Simulation summary

According to r2SCAN+rVV10, the reaction TiCl4 → TiCl3* + Cl* (dissociative adsorption) on clean m-ZrO2(-111) (simulation box cross-sectional area: 1.33 nm2) (remark: charges from the smooth valence density) has a total Bader charge of the atoms that came from the gas (at the transition state) of -0.31 e and a total Bader charge of the atoms that came from the gas (with the products adsorbed) of -0.34 e.
At the rev-vdW-DF2 level, an ordered monolayer of the phosphonic acid C6H2F5O3P (R-PO(OH)2 → RPO3H* + H*, R = pentafluorophenyl, H* on a surface anion) on pristine (10-10) face of GaN (packing density 2.43 molecules/nm², 2 per supercell) (remark: this kind of calculation missed its lab check; protons moved, so the layer isn't quite the equation's product) shows a monolayer thickness (from the uncoated surface's top atom to the molecules', not counting H) of 7.6 Å.
At the rev-vdW-DF2 level, P on S's site in free-standing monolayer WS2 (2H) under 4% biaxial tension (remark: not checked against measurements) shows a formation energy when neutral (from black P and α-S) of 1.68 eV.
According to HSE06 on r2SCAN geometries, a Ga atom (bonded to 4 O; to 5 O without the defect; 2.18 Å from the defect) at an O vacancy with two H 4.2 and 7.2 Å away (charge +2; as one H on metal and a hydroxyl; the missing O was bonded to 3 Ga; the metals nearest to the vacant site are Ga at 1.9 Å, Ga at 2.2 Å, Ga at 2.3 Å, Ga at 3.0 Å and Ga at 3.0 Å) in In-Ga-O in the amorphous phase (In:Ga at. ratio 1:5) (remark: such values missed their lab check; a learned potential made the glass) has a quadrupole coupling C_Q of ⁷¹Ga of -14.2 MHz.
According to r2SCAN, an ordered alloy formed by replacing 1 out of every 16 Mo atoms with Zn in Mo (molybdenum) (space group #229) (Mo15Zn (Pm-3m), neutral cell, [100] uniaxial tension with lateral and shear stresses relaxed) has a distance between the Mo-Mo neighbours that the load stretches most (at 12.5% tensile strain) of 3.616 Å and a distance between the Mo-Mo neighbours that the load stretches most (at 15% tensile strain) of 3.708 Å.
At the r2SCAN level, a Ga atom (bonded to 4 O and 1 H; to 4 O without the defect; 1.89 Å from the defect) at an O vacancy holding one H (charge +1; as H on metal; the missing O was bonded to 3 Ga; nearest metals Ga at 1.9 Å, Ga at 1.9 Å, Ga at 2.6 Å, In at 3.2 Å and Ga at 3.3 Å) in In-Ga-O in the amorphous phase (In:Ga at. ratio 1:2) (remark: not checked against measurements; a learned potential made the glass; without the cell's charged background, about 0.2 eV higher per unit of positive charge; with the core hole its sign may differ) shows an initial-state Ga 1s binding-energy shift (relative to its element's mean in the defect-free film) of 0.02 eV and an initial-state Ga 1s binding-energy shift (relative to the same atom without the defect) of 0.03 eV.
At the ωB97M-V//r2SCAN+rVV10 level, the etch step *GaF + HF(g) → *GaF-F + H (on 1 P) (HF splitting its H-F bond; once the site has reacted with 1 HF) on unpassivated GaP(110) surface (periodic surface cell, 1.25 nm² in area) (remark: not checked against measurements; other bonds change too; the product isn't quite the equation's) shows a reaction energy (from the separated reactants to the product) of -0.91 eV.
At the transition-state theory on r2SCAN+rVV10 level, the reaction O-H* + O-Al(iBu)2* → (O)2Al(iBu)* + isobutane (later ligand exchange; following O-H* + Al(iBu)3 → O-Al(iBu)2* + isobutane; the grafted Al is bonded to one O and one OH of the surface) on α-Al2O3(0001) hydroxylated to 15.3 bridging OH/nm² (simulation box cross-sectional area: 1.37 nm2) (remark: this method missed its lab check on barriers) shows a log10 of the rate constant of crossing the barrier in s⁻¹ (100 °C) of 3.9, a log10 of the rate constant of crossing the barrier in s⁻¹ (200 °C) of 5.9, a log10 of the rate constant of crossing the barrier in s⁻¹ (300 °C) of 7.1 and a log10 of the rate constant of crossing the barrier in s⁻¹ (400 °C) of 8.0.
According to HSE06 ΔSCF on r2SCAN+rVV10 geometries, an F atom (bonded to 2 In of the surface; F-surface In 2.20 to 2.24 Å; one of 2 alike) of reacted NF3 (split into NO (with O from the slab, on O) and 3 × F (on In)) on adsorbate-free In2O3(111) in the bixbyite structure (adsorbate coverage of 0.56 per nm²) (remark: not checked against measurements; other products may be lower) has a core-level F 1s binding-energy shift (relative to F bonded to N in gaseous NF3) of -6.02 eV.
At the r2SCAN+rVV10 level, the band of the O-H stretch of hydrogen-bonded OH bonded to Si (one mode per cell) at the reacting site after the step O-Ru(C5H5)* + H2O → O-Ru(OH)* + CpH (earlier: RuCp2 binds at O-H and loses Cp as CpH) on α-cristobalite SiO2(101) surface with 4.9 single silanol groups per nm² (computational cell 1.6 nm² in area) (remark: the product may have lower forms) shows a mean length of the stretching bonds of 0.982 Å, a Cartesian force constant between the bond's two atoms (along the bond) of 38.7 eV/Å² and a hydrogen-bond length from H to O of 1.73 Å.
At the HISS level, Zn on Ga's site with added H near the interface of Al2O3 on GaN(0001) (Ga-face GaN(0001)/Al2O3, interface no. 1, 3.4 Å on the GaN side) (remark: one site in one model; shallow levels aren't counted) shows a stable charge across the gap of GaN of 0.00 e.
At the TASK on r2SCAN geometries level, zirconium-doped P6₃mc GaN with 1.39% substitution on the gallium sublattice (6.1×10²⁰ dopant atoms/cm³) (without spin-orbit coupling, periodic arrangement of neutral dopant atoms, undoped bulk r2SCAN cell dimensions) (remark: not checked against measurements) shows a mean energy of the second-lowest Zr d level in the conduction band (above the valence band edge) of 5.24 eV, a bottom of the second-lowest Zr d level in the conduction band (above the valence band edge) of 5.00 eV, a top of the second-lowest Zr d level in the conduction band (above the valence band edge) of 5.47 eV, a filling of the second-lowest Zr d level in the conduction band of 0.0 % and a share on Zr of the second-lowest Zr d level in the conduction band of 35 %.